Simulation summary

Task: estimate the WC result for HfRh2Pd in No. 123.
Answer: density of electronic states g(E) within roughly 0.2 eV on either side of the Fermi level 0.883 states/eV per atom and average Fermi velocity 3.838 10⁵ m/s

Q: What does GGA-PBEsol give for EuNiGe3 in No. 107?
A: The density of electronic states g(E) within roughly 0.2 eV on either side of the Fermi level is 0.640 states/eV per atom, the near-EF spin polarization is 49.67 % and the largest local magnetic moment (spin contribution) is 6.708 Bohr magnetons.

Q: What does GGA-PBEsol give for ScCo2Pb in No. 225?
A: The density of electronic states g(E) within roughly 0.2 eV on either side of the Fermi level is 0.412 states/eV per atom, the average Fermi velocity is 4.153 10⁵ m/s, the near-EF spin polarization is 65.77 %, the Hill shear modulus is 68.57 GPa, the Young's modulus E in the Hill approximation is 177.4 GPa and the elastic constant C11 is 212.4 GPa.

Q: What does r2SCAN+D3(BJ) give for Ti2SnSSe5 in No. 156?
A: The density of electronic states g(E) within roughly 0.2 eV on either side of the Fermi level is 0.122 states/eV per atom.

Q: What does HSE03 give for RbLiHgF6 in No. 149?
A: The density of electronic states g(E) within roughly 0.2 eV on either side of the Fermi level is 1.032 states/eV per atom.

Task: estimate the HSE result for Sc2AuCu in No. 225.
Answer: density of electronic states g(E) within roughly 0.2 eV on either side of the Fermi level 0.494 states/eV per atom and average Fermi velocity 6.004 10⁵ m/s

Q: What does r2SCAN+rVV10 give for Co5Al4Ge in No. 123 (under uniaxial strain of -0.5% in the [001] direction)?
A: The density of electronic states g(E) within roughly 0.2 eV on either side of the Fermi level is 0.362 states/eV per atom, the near-EF spin polarization is 54.41 % and the largest local magnetic moment (spin contribution) is 0.778 Bohr magnetons.

Q: What does r²SCAN give for Ag2CuSn in No. 123?
A: The density of electronic states g(E) within roughly 0.2 eV on either side of the Fermi level is 0.287 states/eV per atom, the average Fermi velocity is 11.60 10⁵ m/s, the polarization-averaged intraband plasma energy is 8.180 eV, the bare in-plane plasma frequency ωp,ab is 8.215 eV, the ωp ∥ c is 8.108 eV and the directionally averaged resistivity–mean free path product is 9.158 10⁻¹⁶ Ω m².

Task: estimate the HSE result for YCuZn5 in No. 123.
Answer: density of electronic states g(E) within roughly 0.2 eV on either side of the Fermi level 0.492 states/eV per atom

Q: What does r²SCAN give for ordered Ba0.5Sr0.5F in No. 166 (+1.5% equibiaxial strain in (0001))?
A: The density of electronic states g(E) within roughly 0.2 eV on either side of the Fermi level is 0.235 states/eV per atom, the elastic strain energy is 2.739 meV/atom and the mean in-plane stress σ∥ (positive = tensile) is 1.017 GPa.

Q: What does GGA-PBEsol give for LaAl4 in No. 139?
A: The density of electronic states g(E) within roughly 0.2 eV on either side of the Fermi level is 0.491 states/eV per atom, the Hill shear modulus is 30.04 GPa, the Young's modulus E in the Hill approximation is 79.45 GPa, the elastic constant C11 is 99.23 GPa, the elastic constant C12 is 61.97 GPa and the elastic constant C13 is 56.73 GPa.

Q: What does PBEsol+SOC give for MgFeNi2C in No. 123 (under uniaxial strain of -0.5% in the [100] direction)?
A: The density of electronic states g(E) within roughly 0.2 eV on either side of the Fermi level is 0.495 states/eV per atom, the largest local magnetic moment (spin contribution) is 0.381 Bohr magnetons and the maximum absolute site-resolved orbital moment m_orb is 0.036 Bohr magnetons.

Task: estimate the rMS-RPBEl result for AgLa2Y in No. 99 (using the MgLa2Y cell parameters).
Answer: density of electronic states g(E) within roughly 0.2 eV on either side of the Fermi level 1.428 states/eV per atom and average Fermi velocity 2.739 10⁵ m/s

Task: estimate the HSE result for PdAl in P213 (+0.75% shear strain between [110] and [001]).
Answer: density of electronic states g(E) within roughly 0.2 eV on either side of the Fermi level 0.209 states/eV per atom, elastic strain energy 0.204 meV/atom and stress in shear 0.589 GPa

Task: estimate the HSE result for Sc2NiAl in No. 123 (using the Sc2NiIn cell parameters).
Answer: density of electronic states g(E) within roughly 0.2 eV on either side of the Fermi level 0.438 states/eV per atom

Q: What does GGA-PBEsol give for V4SnB2Se in P-6m2?
A: The density of electronic states g(E) within roughly 0.2 eV on either side of the Fermi level is 0.581 states/eV per atom, the Hill shear modulus is 105.3 GPa, the Young's modulus E in the Hill approximation is 261.5 GPa, the elastic constant C11 is 277.9 GPa, the elastic constant C12 is 96.09 GPa and the elastic constant C13 is 121.3 GPa.